{"formula": "GeSi3", "sg": "Pna21", "case": "(100) face", "xc": "r2SCAN meta-GGA", "E_surf [J m-2]": 1.24}
{"formula": "GeSiB39As39", "sg": "Pmm2", "case": "(021) surface", "xc": "r2SCAN meta-GGA", "remark": "may be polar", "E_surf [J m-2]": 2.04}